## rhombohedral iron trifluoride, temperature: 300
Boltzmann equation in PET-OMat, on a structure that the potential relaxed and DFT didn't results
average phonon broadening relative to mode frequency at 300 K from the BTE with a machine-learning force field: 2.72 %
ratio of coherences' conductivity κC to total lattice thermal conductivity at 300 K (Boltzmann equation, machine-learned force field): 8.12 %
fractional four-phonon scattering rate Γ4/Γ_tot of heat-carrying phonons at 300 K from the Boltzmann transport equation (BTE) using an ML interatomic potential: 12.8 %
Λ50 at 300 K (phonon BTE, MLIP): 8.9 nm

## Sc3Sb2S (space group P-3m1, #164)
r²SCAN results
calculated band-gap energy: 0.0 eV

## silicon monotelluride (space group Cmc2_1, #36)
HSE06+D3 results
average volume per atom: 26 Å³/atom

## chalcopyrite LiGaTe2 (space group I-42d), (101) surface
r²SCAN results
surface energy σ: 0.4 J m⁻²